Q: What does DFT (r2SCAN) give for Cu2S (P43212)?
A: The crystallographic density Dx is 6.05 g cm⁻³, the energy above the convex hull of competing phases is 25 meV per atom and the E_coh is 3.78 eV per atom.
When it is measured, the density is 5.93 g/cm³ (tetragonal, quenched high-pressure form, specific gravity). When Cu2S (phase not stated) is measured, the cohesive energy is 3.55 eV per atom (heats of formation).

Task: estimate the DFT (r2SCAN) result for BaCuScS3 (Cmcm, no. 63).
Answer: energy change ΔE on losing sulfur as a solid 1.52 eV per S atom and first-step mass loss due to S release 4.7 %

Q: What does DFT (r2SCAN) give for a (01-12)-oriented surface of Mn5Co6Ge (P-3m1, no. 164)?
A: The surface energy per unit area is 2.49 J m-2.

Q: What does HSE06, with r²SCAN's spin-orbit correction give for YSb3Te6 (P21/m, no. 11)?
A: The calculated absorber band gap in the cell is 0.55 eV.